First-principles data

| formula | symmetry | theory | theoretical excess of the least direct gap over the band gap by DD-RSH-CAM [eV] |
|---|---|---|---|
| K4H3(BH4) | R3m | DD-RSH-CAM | 0.09 |
| BaPb(CO3)2 | No. 6 | DD-RSH-CAM with spin-orbit coupling | 0.27 |
| zinc-blende ZnS | F-43m | DD-RSH-CAM with spin-orbit coupling | 0.00 |
| LiAgI2 | No. 141 | DD-RSH-CAM with spin-orbit coupling | 0.70 |
| wurtzite-derived Mg2PN3 | - | DD-RSH-CAM | 0.86 |
| Cs2AgBiF6 | No. 225 | DD-RSH-CAM with spin-orbit coupling | 0.55 |
| TlCaCl3 | No. 62 | DD-RSH-CAM with spin-orbit coupling | 0.05 |
| TlBiO2 | P21/m | DD-RSH-CAM with spin-orbit coupling | 0.82 |
| Fr3AlCl6 | No. 11 | DD-RSH-CAM with spin-orbit coupling | 0.02 |
| Li2SnN2 | No. 164 | DD-RSH-CAM with spin-orbit coupling | 0.27 |
| KHSO4 | No. 1 | DD-RSH-CAM | 0.16 |
| YbClF | No. 129 | DD-RSH-CAM with spin-orbit coupling | 0.00 |
| RbTlSe2 | No. 140 | DD-RSH-CAM with spin-orbit coupling | 0.04 |
| Ca3N2 | No. 164 | DD-RSH-CAM | 0.09 |
| (NH4)2(Br3)Br | No. 17 | DD-RSH-CAM with spin-orbit coupling | 0.00 |
| LiAlH4 | I-4 | DD-RSH-CAM | 0.61 |